Calculated properties

We ran HSE06 on Ca₂AsBr in R3̄m and found that its calculated least direct gap is 2.26 eV and its calculated band gap with spin-orbit coupling is 2.11 eV. When a neutral vacant I site in K₂AuI in P2₁/m (I-rich) is calculated with r2SCAN+rVV10, the formation energy is 3.41 eV. We ran r2SCAN+rVV10 on Tl₂Pb₂Te₃(111̄) surface in C2/c and found that its surface energy is 0.33 J/m². When Ta₂AlC(101̄0) surface in P6₃/mmc is calculated with LDA, the surface energy is 2.55 J/m². We ran r²SCAN on InNb₁₆V₁₅O₈₀ in Cm and found that its volume is 16.6 Å³ per atom. We ran r2SCAN+rVV10 on Suzuki-type Na₆CdCl₈ and found that its shear modulus is 15 GPa and its Young's modulus is 38 GPa. When Ba₂ZnV₂O₈ in P2₁/c is calculated with r2SCAN+U, the density is 4.78 g/cm³ and the energy above competing phases is -6 meV/atom. When Ni₄Ga₃Ge in R3 is calculated with PBEsol, the phonon-limited resistivity at 300 K along the best direction is 11.83 μΩ cm, the ratio of the highest to the lowest resistivity by direction is 1.13, the phonon-limited resistivity at 77 K by Ziman's formula is 1.93 μΩ cm, the rise of the phonon-limited resistivity with temperature at 300 K is 0.364 % per K, the Drude lifetime of the electrons at 300 K is 22.6 fs and the plasma energy in PBEsol is 4.11 eV.